First-principles data

D019 Fe₃Ga, -0.8% uniaxial strain along [0001]; r²SCAN; DOS near EF (about ±0.2 eV) 0.571 states/eV per atom; electron spin polarization in an energy window around EF -29.42 %; maximum spin magnetic moment on a single atom 2.620 μB; strain energy Es 0.681 meV per atom; applied uniaxial stress (σ > 0 for tension) -2.252 GPa; vs expt.: unstrained Fe3Ga (Fm-3m): ordered moment = 2.18 μB (for Fe, 298 K, site D)
tetragonal CaGe₂Ir₂ [#139]; r²SCAN; DOS near EF (about ±0.2 eV) 0.614 states/eV per atom; ħω_p (directional average) 5.634 eV; intraband plasma energy for polarisation parallel to the basal plane 5.744 eV; Drude plasma energy ħω_p along the c axis 5.406 eV; (ρλ)_avg over directions 10.10 10⁻¹⁶ Ω m²; basal-plane resistivity scaling figure of merit (ρ0λ) 9.794 10⁻¹⁶ Ω m²
trigonal VSTe [#156]; N12; DOS near EF (about ±0.2 eV) 0.977 states/eV per atom; electron spin polarization in an energy window around EF 32.97 %; maximum spin magnetic moment on a single atom 0.968 μB
HfAuZn2 [F-43m]; HSE12; DOS near EF (about ±0.2 eV) 0.272 states/eV per atom; avg. Fermi velocity vF 8.734 10⁵ m/s